Computed values

Within r2SCAN meta-GGA, Fe in solid solution in tetragonal Ru<sub>2</sub>Al<sub>3</sub> [#139] (chemical potentials bounded by the elemental phases or spontaneous vacancy formation, competing compounds not considered) (remark: this method missed its lab check; this route is in doubt) is found to have an equilibrium activation energy of diffusion by Ru vacancies, from its most stable site (Ru-rich) of 6.96 eV, an equilibrium activation energy of diffusion by Al vacancies, from its most stable site (Ru-rich) of 2.83 eV, an equilibrium activation energy of diffusion by Ru vacancies, from its most stable site (Al-rich) of 3.83 eV and an equilibrium activation energy of diffusion by Al vacancies, from its most stable site (Al-rich) of 6.08 eV.